Simulation summary

formula	case	theory	remark	TS energy vs. gas-phase reactant [eV]
reaction Ir(cod)(Cp)* → Ir(cyclo[CCH2CH2CHCHCH2CH2CH])(Cp)* + H* on Ir(211) precovered with 7.7 O per nm²	1.82 nm² cell, cod: 1,5-cyclooctadiene	optB88-vdW//rev-vdW-DF2	the same calculation in rev-vdW-DF2 missed its lab check on clean surfaces' barriers; the barrier may be too high, as the path starts above the reactants' lowest state; the barrier may be too low, as DFT didn't follow the whole path; any barrier to entering the layer is left out; DFT didn't follow the whole path	-0.70
the reaction CH3CH2I* → CH2CH2I* + H* on Ru(0001) precovered with 1.9 (MeCp) per nm²	1.59 nm² cell	rev-vdW-DF2	this method missed its lab check on clean surfaces' barriers; any barrier to entering the layer is left out; the saddle is mainly another motion than the bond's breaking; further bonds break past the saddle; the top lies below the separated reactants or products	-1.14
loss of one H atom from adsorbed CH$_3$CH(CH$_3$)OH to the Mo(110) surface, leaving CH$_3$C(CH$_3$)OH* and H*, at a CH$_2$CHCHCH$_2$ precoverage of 1.8 per nm²	cell cross-section 1.12 nm^2	optB88-vdW//rev-vdW-DF2	the same calculation in rev-vdW-DF2 missed its lab check on clean surfaces' barriers; the layer has a lower arrangement that the search missed; any barrier to entering the layer is left out	0.10
decomposition of adsorbed Rh(acac)3 to adsorbed Rh(acac)2 and adsorbed acetylacetonate on the rhodium (211) surface precovered with 5.6 oxygen atoms per square nanometer	1.78 nm² cell, acac: acetylacetonate	r2SCAN+rVV10//rev-vdW-DF2	the same calculation in rev-vdW-DF2 missed its lab check on clean surfaces' barriers; any barrier to entering the layer is left out; DFT didn't follow the whole path; the slab's lower magnetic state isn't used	-0.83